Ti2PoO6 in Pbcn, gap: HSE06, wavelength: 589, thickness: 500 by r2SCAN with independent particles and HSE06's gap, at 589 nm => index of refraction at λ = 589 nm (if hν is below the direct bandgap) 2.61, Δn at 589 nm (for hν < direct Eg) 0.156